DFT results

- InGaSb2 (Cm): M05 theoretical minimum direct energy gap 0.920 eV; vs observed: Ga0.5In0.5Sb (alloy, F-43m): band gap = 0.34 eV
- half-Heusler NbFeBi: revTPSS V/N 18.2 Å3/atom
- LaYO3 (P-3m1), at 2.5 GPa: HSE06 theoretical minimum direct energy gap 5.512 eV
- Mg$_2$CuN$_2$ (C2/m): SevenNet-l3i5 (machine-learned potential) formation energy -0.33 eV per atom
- GaAlAsSb (Pmc21), +0.5% biaxial strain in the (100) plane: SCAN0 theoretical band-gap energy 1.63 eV
- Mo$_2$PtPd$_3$ (Pmm2): PET-OMAD-S (machine-learned potential) formation energy -0.22 eV per atom
- MgGa$_2$S$_4$ (P-42m): HSE06 frequency of the lowest Γ-point optical mode (negative values denote imaginary frequencies) 108.9 1/cm
- Mg$_2$Zn$_3$CdS$_2$Se$_4$ (P1), (100)-plane biaxial strain: -4.5%: WC theoretical minimum direct energy gap 1.688 eV
- CaPbCdO2Br2 (Cm): r2SCAN V/N 22.1 Å3/atom
- Pd$_3$Ga$_2$B (Pmm2): r2SCAN-L formation energy -0.26 eV per atom
- ordered Hf$_{0.25}$Zr$_{0.75}$O$_2$ (C222): PBEsol+U electron effective mass m* 0.62 m₀
- MgNi$_2$P$_2$ (I4/mmm): HSE06 theoretical band-gap energy 0.00 eV
- ordered Ge$_{0.75}$Si$_{0.25}$O$_2$ (Immm), in the unit cell of Sn$_3$SiO$_8$: B3LYP+SOC theoretical minimum direct energy gap 1.802 eV
- TaTiWMo (P4mm): SCAN+rVV10 formation energy -0.06 eV per atom
- ordered Cs$_{0.5}$Rb$_{1.5}$Se (P-4m2): HSE06 V/N 45.5 Å3/atom
- Zr$_6$AlGa$_2$C$_3$ (C2/m): r2SCAN average DOS within approximately ±0.4 eV of the Fermi level 0.347 states/eV per atom, maximum phonon frequency at Γ (simulation cell) 578.6 1/cm, ΔH$_{mix}$ relative to Zr$_2$GaC (R-3m) and Zr$_2$AlC (R-3m) 4.771 meV per atom
- IrRh (Pmmn): PBEsol (remark: doubtful) ⟨v$_F$⟩ 4.800 10⁵ m/s
- MnPbSeTe (P4mm): r2SCAN+rVV10 (remark: not the ground state) average DOS within approximately ±0.4 eV of the Fermi level 0.074 states/eV per atom, DOS spin polarization near E$_F$ 90.90 %, G$_{Hill}$ 19.66 GPa, Young's modulus E in the Hill approximation 51.49 GPa, maximum phonon frequency at Γ (simulation cell) 207.1 1/cm, largest atomic spin magnetic moment 4.524 μB
- LiAgGa$_2$S$_4$ (I-4): r2SCAN+SOC (remark: doubtful) harmonic average of the effective mass of holes over crystal directions 1.811 m₀
- K$_2$Na$_2$Cd$_4$BiAs$_3$ (I4mm): PBEsol transverse wave speed c$_T$ in a polycrystalline solid 1.621 km s⁻¹, Debye temperature (elastic) 179.9 K
- MgYSn$_2$ (P4/mmm), +1.5% shear deformation between [001] and [110]: optB88-vdW theoretical band-gap energy 0.00 eV
- Zr$_6$C$_2$O (P-31m): PBEsol average DOS within approximately ±0.2 eV of the Fermi level 0.948 states/eV per atom
- ordered In$_{0.2}$Ga$_{0.2}$Al$_{0.6}$As (Imm2): r2SCAN (remark: without LO-TO splitting) ω$_{max}$(Γ) 385 1/cm
- BaMgAu$_2$Sn (F222): WC average DOS within approximately ±0.4 eV of the Fermi level 0.491 states/eV per atom